formula, space group, system, method, remark, result
ordered TiTa₀.₅Nb₀.₅C₂, Pmmm, "P-on-C substitution (next to 2 Ta and 4 Ti), 1 in 16", DFT-PBEsol, -, DOS near E_F (about ±0.4 eV) 0.305 states/eV per atom
MoSi, P4/nmm, "neutral antisite Si on the Mo sublattice, 32-atom cell", DFT-HSE06, -, DOS near E_F (about ±0.4 eV) 0.278 states/eV per atom
Ta₄CoP, P4/mcc, -, DFT-PBEsol, -, DOS near E_F (about ±0.4 eV) 0.737 states/eV per atom
Cr₈Ru, I4/mmm, "neutral C interstitial defect, 27-atom cell", DFT-HSE06, -, DOS near E_F (about ±0.4 eV) 0.606 states/eV per atom
Sc6RuTe2, P31m, "Mo substituting for Sc (11-fold site), 1 in 18", DFT-HSE06, "doubtful: the cells may differ in a second way, such as a distortion that only some of them made, so their differences needn't come from the stated change", DOS near E_F (about ±0.4 eV) 0.535 states/eV per atom
ordered PtS₀.₂₅Se₁.₂₅Te₀.₅, P3m1, "P-on-Se substitution (site 1 of 5), 1 in 15", HSE03, -, DOS near E_F (about ±0.4 eV) 0.195 states/eV per atom
Sr₂Au₄ZnSi₃, P4̄m2, "neutral vacant Sr site, 30-atom cell", DFT (LDA), -, DOS near E_F (about ±0.4 eV) 0.395 states/eV per atom
Ca5Ag2Al, Fmmm, "Ge substituting for Al, 1 in 4", vdW-DF-cx, -, DOS near E_F (about ±0.4 eV) 0.682 states/eV per atom
Sc2Zr2BiAs, I4mm, -, vdW-DF3-opt2, -, DOS near E_F (about ±0.4 eV) 0.879 states/eV per atom
Ba4MgAg2, P63/mmc, "neutral Ba vacancy (6-fold site), 42-atom cell", DFT-HSE06, -, DOS near E_F (about ±0.4 eV) 0.861 states/eV per atom
Au₂Ga₂Sn, P6₃/mmc, "Si-on-Ga substitution, 1 in 12", BLYP, -, DOS near E_F (about ±0.4 eV) 0.338 states/eV per atom
Cr₂Rh₉Co, P4/mmm, "Ni-on-Co substitution, 1 in 4", DFT-PBEsol, -, DOS near E_F (about ±0.4 eV) 1.151 states/eV per atom; spin polarization around the Fermi energy 9.79 %; net μ_spin per cell 12.89 μB; maximum spin magnetic moment on a single atom 1.580 μB